| compound | symmetry | system | method | remark | result |
|---|---|---|---|---|---|
| low-density amorphous structure of InGaZnO<sub>4</sub> at 4.75 grams per cubic centimetre | - | O atom (of a hydroxyl; neighbours Ga at 1.92 Å (which has 4 O), Ga at 1.96 Å (4 O); H at 0.967 Å; 0.97 Å from the defect) at an O vacancy holding two H (charge +2; as one H on metal and a hydroxyl; the missing O was bonded to 2 In and 1 Ga; nearest metals Ga at 1.7 Å, In at 2.0 Å, In at 2.4 Å, Ga at 3.3 Å and Zn at 3.8 Å) | r²SCAN ΔSCF | a learned potential made the glass; without the cell's charged background, about 0.2 eV higher per unit of positive charge | core-electron binding energy shift ΔCEBE of O 1s from the O mean in the defect-free film 2.51 eV |
| amorphous In-Ga-Zn oxide (In:Ga:Zn = 1:1:2) | - | O atom (neighbours Zn at 1.90 Å (which has 4 O), Zn at 1.92 Å (4 O), Zn at 1.97 Å (4 O), Zn at 2.05 Å (4 O)), defect-free, quenched sample 5 | LAK ΔSCF on r²SCAN geometries | not checked against measurements; a learned potential made the glass | core-electron binding energy shift ΔCEBE of O 1s from the O mean in the defect-free film -0.06 eV |
| amorphous In-Ga-Zn oxide (In:Ga:Zn = 1:4:1) | - | O atom (neighbours Ga at 1.85 Å (which has 5 O), Ga at 1.93 Å (6 O), In at 2.31 Å (5 O); 2.59 Å from the defect) at interstitial H (charge -1; as H on metal; nearest metals In at 1.9 Å, In at 2.0 Å, Zn at 2.8 Å, In at 2.9 Å and Ga at 3.2 Å) | r²SCAN ΔSCF | not checked against measurements; a learned potential made the glass; usually not the lowest form at this charge; without the cell's charged background, about 0.2 eV higher per unit of positive charge | core-electron binding energy shift ΔCEBE of O 1s from the O mean in the defect-free film -1.05 eV |
| hydroxylated α-cristobalite SiO<sub>2</sub>(101) (single silanols, 4.9 OH/nm²) | - | O atom (in C2H8HfInO3; bonded to Hf and In; accepting an H bond from O) of the adsorbed product of the step Hf-O-H* + InMe3 → Hf-O-InMe2* + CH4 (earlier: HfCl4 binds at O-H and loses Cl as HCl, then H2O replaces the grafted group's Cl with OH, releasing HCl (three times)), 0.61 nm⁻² coverage | HSE06 ΔSCF on r²SCAN+rVV10 geometries | not checked against measurements; the product may have lower forms | XPS chemical shift of O 1s vs. O bonded to 2 H in H<sub>2</sub>O(g) -4.42 eV |
| TiN(001)/a-HfO<sub>2</sub>/TiN(001) stack with 5.2 extra O atoms per nm² | - | added O atom (bonded to 1 Ti at 1.80 Å and 2 Hf at 2.17 to 2.24 Å; 1.8 Å into the amorphous HfO2 from the electrode's outer plane) at interstitial O (1.8 Å into the amorphous HfO2 from the electrode's outer plane) in a stack | r²SCAN ΔSCF | atoms' shifts narrowly missed their lab check; one small model of the interface; the stack has a lower, rebuilt form; includes a wider rearrangement of the stack; atoms move off their sites; the shift's zero is unsure by a few tenths of an eV | ΔBE(O 1s) vs. the defect-free a-HfO<sub>2</sub> average at 3–5.5 Å from the metal -0.23 eV |
| clean CoSi<sub>2</sub>(111) with the surface stacking sequence Si/Co/Si | - | O atom (bonded to N, and to Si of the surface) of intact adsorbed Co(CO)3(NO), 0.91 nm⁻² coverage | RPBE ΔSCF on r²SCAN+rVV10 geometries | not checked against measurements; at best metastable, as a reacted form is lower | O 1s CLS vs. N-bonded O in gas-phase Co(CO)<sub>3</sub>(NO) (WF of the adsorbate-free surface added) -4.13 eV |
| amorphous Al<sub>2</sub>O<sub>3</sub> on (-201) β-Ga<sub>2</sub>O<sub>3</sub> | - | O atom (bonded to 3 Al at 1.75 to 1.87 Å; 3.0 Å from the defect's centre; 3.4 Å into the amorphous Al2O3 from the interface) at an O vacancy (charge +2; 5.4 Å into the amorphous Al2O3 from the interface) in a stack | r²SCAN ΔSCF on HSE06 geometries | atoms' shifts narrowly missed their lab check; one small model of the interface; the glass has partly ordered; includes a wider rearrangement of the stack; atoms move off their sites | O 1s core-level shift relative to the same atom in the defect-free structure 1.04 eV |
| nitrided SiO<sub>2</sub> on the (0001) and (000-1) faces of 4H-SiC | - | O atom (bonded to 1 H at 0.97 Å and 1 Si at 1.60 Å with an angle of 125°; bonded to the added H; 1.2 Å into the amorphous SiO2 from the interface at the C face (000-1) of 4H-SiC) at interstitial H (charge 0; spin moment 1 μB; 1.0 Å into the amorphous SiO2 from the interface at the C face (000-1) of 4H-SiC) in a stack | PBEsol ΔSCF on HSE06 geometries | atoms' shifts narrowly missed their lab check; one small model of the interface; the mean of any spin-split line; the H stays a proton, with its electrons on the stack's own atoms | E<sub>B</sub> − ⟨E<sub>B</sub>⟩ for O 1s (average taken inside the amorphous SiO<sub>2</sub> without the defect) -0.38 eV |
| SiO<sub>2</sub>/Si<sub>0.75</sub>Ge<sub>0.25</sub>(110) system with the in-plane lattice parameter fixed to that of Si | - | O atom (bonded to 2 Si at 1.61 to 1.62 Å with an angle of 153°; 2.5 Å from the defect's centre; 4.9 Å into the amorphous SiO2 from the interface) at an O vacancy (charge 0; 5.5 Å into the amorphous SiO2 from the interface) in a stack | r²SCAN ΔSCF on HSE06 geometries | atoms' shifts narrowly missed their lab check; one small model of the interface | O 1s core-level shift relative to the same atom in the defect-free structure -0.12 eV |
| amorphous phase of In-Ga-Zn-O with 2:1:2 cation stoichiometry | - | O atom (neighbours Ga at 1.80 Å (which has 4 O), In at 2.11 Å (5 O), In at 2.17 Å (5 O); 1.6 Å from the defect) at an O vacancy (charge +2; the missing O was bonded to 2 In, 1 Ga and 1 Zn; nearest metals Zn at 2.0 Å, Ga at 2.4 Å, In at 2.4 Å, In at 2.4 Å and Zn at 3.2 Å) | LAK ΔSCF on r²SCAN geometries | not checked against measurements; a learned potential made the glass; includes a lasting rearrangement of the glass; without the cell's charged background, about 0.2 eV higher per unit of positive charge | core-electron binding energy shift ΔCEBE of O 1s from the O mean in the defect-free film 0.82 eV |
| cassiterite (tin dioxide) | - | hydrogen at an interstitial site (H<sub>i</sub>), charge +1, atom: O with 1 H at 0.99 Å and 3 Sn at 2.19 to 2.21 Å, 1.0 Å from the defect | HSE06 ΔSCF on r²SCAN geometries | such values missed their lab check | O 1s BE shift vs. pristine crystal 2.60 eV |
| Si(001)–Si<sub>4</sub>O<sub>5</sub>N<sub>2</sub> interface | - | O atom (bonded to 2 Si at 1.68 Å with an angle of 145°; 3.7 Å from the defect's centre; 2.7 Å into the amorphous Si4O5N2 from the interface) at interstitial H (charge +1; 4.9 Å into the amorphous Si4O5N2 from the interface) in a stack | r²SCAN ΔSCF on HSE06 geometries | atoms' shifts narrowly missed their lab check; one small model of the interface | O 1s core-level shift relative to the same atom in the defect-free structure 0.46 eV |
| tetragonal SrTiO3 | I4/mcm | vacancy of O, charge +2, on the O site with 2 Ti at 1.96 Å and 4 Sr at 2.76 Å, atom: O with 2 Ti at 1.93 to 2.00 Å and 4 Sr at 2.67 to 2.98 Å, 2.6 Å from the defect | HSE06 ΔSCF on r²SCAN geometries | such values missed their lab check | O 1s XPS chemical shift vs. the equivalent site in the defect-free crystal 0.13 eV; O 1s core-level binding energy shift relative to the average over O sites in the perfect crystal 0.12 eV |
| beta-silicon nitride | P6<sub>3</sub>/m, #176 | oxygen–vacancy complex (O<sub>N</sub>–V<sub>Si</sub>), charge -3, on the N site with 3 Si at 1.73 Å, atom: O with 2 Si at 1.62 to 1.63 Å, part of the defect | HSE06 ΔSCF on r²SCAN geometries | such values missed their lab check | O 1s binding energy minus that of oxygen substituting for nitrogen in charge state +1 -3.93 eV |
| amorphous In-Ga-Zn oxide (In:Ga:Zn = 4:1:1) | - | O atom (neighbours Ga at 1.79 Å (which has 4 O), In at 2.08 Å (5 O), In at 2.17 Å (6 O); 2.7 Å from the defect) at an O vacancy holding one H (charge +1; as H on metal; the missing O was bonded to 2 In and 1 Ga; nearest metals In at 2.0 Å, In at 2.2 Å, Ga at 2.9 Å, In at 3.3 Å and In at 3.9 Å) | r²SCAN ΔSCF | not checked against measurements; a learned potential made the glass; includes a lasting rearrangement of the glass; without the cell's charged background, about 0.2 eV higher per unit of positive charge | core-electron binding energy shift ΔCEBE of O 1s from the O mean in the defect-free film 0.26 eV |
| Ga<sub>2</sub>O<sub>3</sub> (amorphous) | - | O atom (of those within 4 Å) whose 1s level changes most at an O vacancy holding two H (charge 0) | LAK ΔSCF on r²SCAN geometries | not checked against measurements; a learned potential made the glass | O 1s ⟨ΔE<sub>b</sub>⟩ over 4 sites (zero at the mean O binding energy of the film without defects) 0.13 eV; O 1s core-level binding energy shift relative to the O average in the defect-free film (minimum over 4 sites) -0.58 eV; O 1s core-level shift (CLS) from the mean O 1s BE of the defect-free film, maximum across 4 sites 0.97 eV; O 1s XPS BE shift variability between sites (1 SD, n = 4) 0.66 eV |
| amorphous Al2O3 between TiN(001) electrodes with 5.2 more O per nm² | - | O atom (bonded to 3 Al at 1.89 to 2.05 Å and 1 Ti at 2.21 Å; 2.3 Å from the defect's centre; 2.1 Å into the amorphous Al2O3 from the electrode's outer plane) at an O vacancy (3.9 Å into the amorphous Al2O3 from the electrode's outer plane) in a stack | r²SCAN ΔSCF | atoms' shifts narrowly missed their lab check; one small model of the interface; the stack has a lower, rebuilt form | O 1s core-level shift relative to the same atom in the defect-free structure 0.57 eV |
| alpha-Al2O3 | R-3c | Cu on Al's site, charge -2, atom: O with 3 Al at 1.78 to 1.87 Å and 1 Cu at 1.93 Å, 1.9 Å from the defect | r²SCAN ΔSCF | such values missed their lab check | O 1s BE shift vs. pristine crystal -1.40 eV; O 1s BE shift due to initial-state effects, relative to the perfect lattice -1.36 eV; final-state term of the O 1s CLS (referenced to the defect-free bulk) -0.04 eV |
| amorphous phase of In-Ga-Zn-O with 5:1:3 cation stoichiometry | - | O atom (of a hydroxyl; neighbours In at 2.18 Å (which has 6 O), Zn at 2.20 Å (6 O), In at 2.25 Å (6 O); H at 0.978 Å; 0.98 Å from the defect) at interstitial H (charge +1; as a hydroxyl; nearest metals In at 2.6 Å, Zn at 2.6 Å, In at 2.6 Å, In at 2.6 Å and In at 2.7 Å) | r²SCAN ΔSCF | a learned potential made the glass; without the cell's charged background, about 0.2 eV higher per unit of positive charge | core-electron binding energy shift ΔCEBE of O 1s from the O mean in the defect-free film 1.50 eV |
| HfO<sub>2</sub> on InGaZnO<sub>4</sub> (both amorphous) | - | O atom (bonded to 3 Ga at 1.86 to 1.93 Å; 4.7 Å into the amorphous InGaZnO4 from the interface) in a stack | HSE06 ΔSCF | atoms' shifts narrowly missed their lab check; one small model of the interface | oxygen 1s binding energy minus its average over the interior of the amorphous InGaZnO<sub>4</sub> layer 1.12 eV |
| Al<sub>2</sub>O<sub>3</sub> layer on the (0001) surface of GaN | - | O atom (bonded to 3 Al at 1.70 to 1.88 Å; 5.0 Å from the defect's centre; 5.1 Å into the amorphous Al2O3 from the interface at the Ga face (0001) of GaN) at an O vacancy (charge 0; 3.6 Å into the amorphous Al2O3 from the interface at the Ga face (0001) of GaN) in a stack | PBEsol ΔSCF on HSE06 geometries | atoms' shifts narrowly missed their lab check; one small model of the interface; the glass has partly ordered | E<sub>B</sub> − ⟨E<sub>B</sub>⟩ for O 1s (average taken inside the amorphous Al<sub>2</sub>O<sub>3</sub> without the defect) -0.75 eV; initial-state (IS) core-level shift ΔE<sub>IS</sub> of O 1s, with the mean binding energy inside the defect-free amorphous Al<sub>2</sub>O<sub>3</sub> taken as zero -0.79 eV; final-state relaxation component of the oxygen 1s photoemission shift from the average line inside the amorphous Al<sub>2</sub>O<sub>3</sub> before the defect is introduced 0.04 eV |
| clean NiSi(010) (Pnma setting, b the shortest axis) | - | O atom (in O3Ru; bonded to Ru, and to Si of the surface) of reacted RuO4 (split into O3Ru (on Ni and Si) and O (on Si)), 0.89 nm⁻² coverage | PBEsol ΔSCF on r²SCAN+rVV10 geometries | not checked against measurements; the thin slab distorts; the surface is metastable, as it has a lower form; other products may be lower | O 1s CLS vs. Ru-bonded O in gas-phase RuO<sub>4</sub> (WF of the adsorbate-free surface added) -5.34 eV |
| SiO<sub>2</sub>/Si<sub>0.5</sub>Ge<sub>0.5</sub>(001) system with the in-plane lattice parameter fixed to that of Si | - | O atom (bonded to 2 Si at 1.61 to 1.62 Å with an angle of 157°; 4.7 Å into the amorphous SiO2 from the interface) in a stack | PBEsol ΔSCF on HSE06 geometries | atoms' shifts narrowly missed their lab check; one small model of the interface; the alloy is an ordered stand-in | oxygen 1s binding energy minus its average over the interior of the amorphous SiO<sub>2</sub> layer 0.13 eV; O 1s binding energy shift without final-state screening, measured from the average line inside the amorphous SiO<sub>2</sub> 0.19 eV; electronic relaxation contribution to the O 1s BE shift from the average over interior oxygen atoms of the amorphous SiO<sub>2</sub> -0.06 eV |
| monoclinic HfO2(001) between Ti3AlC(001) electrodes | - | O atom (bonded to 3 Hf at 2.06 to 2.22 Å; 3.0 Å from the defect's centre; 3.2 Å into the monoclinic HfO2(001) from the electrode's outer plane) at interstitial O (2.1 Å into the monoclinic HfO2(001) from the electrode's outer plane) in a stack | PBEsol ΔSCF on r²SCAN geometries | atoms' shifts narrowly missed their lab check; one small model of the interface; includes a wider rearrangement of the stack; the stack's own moments are left out; the shift's zero is unsure by a few tenths of an eV | BE(O 1s) − mean BE(O 1s in defect-free monoclinic HfO<sub>2</sub>(001), 3–5.5 Å from the metal) -0.44 eV; O 1s core-level shift in the initial-state approximation, referenced to the average over sites 3–5.5 Å from the metal in defect-free m-HfO<sub>2</sub>(001) -0.32 eV; O 1s ΔBE, final-state part (ref. mean line 3–5.5 Å from the metal in defect-free m-HfO<sub>2</sub>(001)) -0.12 eV |